First-principles data

Zr2CS2 (#139); PBE+D3(BJ); E_f: -0.90 eV atom⁻¹
BaCaZr2O6 (P4/mmm); SevenNet-l3i5 (machine-learned potential); E_f: -3.15 eV atom⁻¹
Mg3P2 (Ia-3); r2SCAN; E_f: -0.82 eV atom⁻¹ [lab value: formation enthalpy -464.6 kJ/mol (298 K, relative to white phosphorus)]
In2GeSiO7 (Cm); PBEsol; E_f: -2.03 eV atom⁻¹